DFT results

At the r²SCAN+rVV10 level, a C atom (in C6H16NSi; bonded to H, 2 C and N; one of 2 alike) of reacted SiH3(NiPr2) (split into C6H16NSi (on Ga and N) and H (on Ga)) on bare GaN(10-10) (coverage 1.01 per nm²) (remark: other products may be lower) shows a d(C–H) of 1.09 Å, a smallest bonded C–C distance of 1.52 Å, a C-C bond length (max) of 1.54 Å, a d(C–N) of 1.52 Å and a vertical distance above the highest heavy atom of the adsorbate-free surface of 3.1 Å.

At the ωB97M-V//r²SCAN+rVV10 level, the reaction AsH3(g) → AsH2* + H* (dissociative adsorption; AsH2 goes to the Ga atom and H to the N atom) at two bonded surface atoms (bare Ga and bare N) on adsorbate-free GaAs(110) (slab model with a 1.35 nm² lateral cell) (remark: r2SCAN+rVV10 missed its lab check on barriers) shows an energy barrier measured from the adsorbed state of 1.09 eV, an energy of the transition state above the separated reactants of 0.41 eV and an energy barrier of the reverse step of 2.29 eV.

According to r²SCAN on HSE06 geometries, strontium substituting for hafnium paired with copper at an interstitial site (Sr_Hf–Cu_i) in monoclinic hafnia (#14) (charge 0, spin 1/2, about C1 symmetry, nucleus: O with 1 Cu at 1.93 Å and 3 Hf at 2.12 to 2.21 Å, 1.93 Å from the atom with the most spin) (remark: in a test radical the isotropic part was over 25% off the all-electron value) has a ¹⁷O hyperfine coupling (Axx + Ayy + Azz)/3 of -44.3 MHz and an axial component of the ¹⁷O hyperfine tensor, (A∥ − A_iso)/2 of -18.4 MHz.

At the HSE06 on r²SCAN geometries level, the 78 O atoms in amorphous indium zinc oxide with an atomic In:Zn ratio of 1:5 (non-defective cell, melt-quench realization 6) (remark: such values missed their lab check; a learned potential made the glass) shows a mean absolute ¹⁷O quadrupolar coupling constant C_Q over all sites of 2.65 MHz, a magnitude of the ¹⁷O quadrupole coupling constant C_Q averaged over the 8 atoms with 3 metal nearest neighbors of 3.69 MHz and a magnitude of the ¹⁷O quadrupole coupling constant C_Q averaged over the 69 atoms with 4 metal nearest neighbors of 2.55 MHz.

According to LAK on r²SCAN geometries, an O atom (neighbours Ga at 1.84 Å (which has 4 O), In at 2.17 Å (5 O), In at 2.45 Å (5 O), In at 2.47 Å (6 O); 2.49 Å from the defect) at an O vacancy holding two H (charge 0; as two H on metals; the missing O was bonded to 1 In and 2 Ga; nearest metals Ga at 1.8 Å, In at 2.2 Å, Ga at 2.4 Å, Ga at 3.4 Å and Ga at 3.8 Å) in amorphous In-Ga-Zn oxide (In:Ga:Zn = 2:3:1) (remark: such values missed their lab check; a learned potential made the glass) has a C_Q(¹⁷O) of 2.50 MHz and a quadrupolar asymmetry parameter ηQ of 0.86.

According to DFT-PBEsol, the band of the Si-O stretch of OH bonded to Si (the lower in wavenumber of 2 such; one mode per cell) at the reacting site before the step O-H* + O-Si(nPr)Cl2* → (O)2Si(nPr)Cl* + HCl (earlier: Si(nPr)Cl3 binds at O-H and loses Cl as HCl) on a-SiO2 with 4.1 surface OH sites per nm² (computational cell 1.5 nm² in area) (remark: not checked against measurements; one small patch, and a learned potential made the glass; rough, from few k-points) has an in-plane IR intensity per cell (x + y) of 340 km/mol.

At the optB86b-vdW level, an antiparallel CdI2-type CaCl2 bilayer, AbC AcB → AbC BaC interlayer sliding (registry given bottom first, anions in caps) (remark: not checked against measurements; this method probably binds layers somewhat too strongly) shows an interlayer binding energy of 13.46 meV/Å², a barrier height along the sliding path of 16.90 meV per unit cell and an activation energy per unit area for layer sliding of 1.180 meV/Å².

According to DFT-r2SCAN, a Ga atom (neighbours O at 1.83, 1.85, 1.87 and 1.91 Å; nearest metal Ga at 3.19 Å; 2.42 Å from the defect) at interstitial H (charge +1; as a hydroxyl; nearest metals Ga at 2.3 Å, Zn at 2.3 Å, Ga at 2.4 Å, Ga at 2.5 Å and In at 2.8 Å) in amorphous oxide with a metal composition of In:Ga:Zn = 1:4:1 (remark: such values missed their lab check; a learned potential made the glass) has a ⁷¹Ga NMR quadrupolar coupling parameter C_Q of 19.6 MHz and a quadrupolar asymmetry parameter ηQ of 0.56.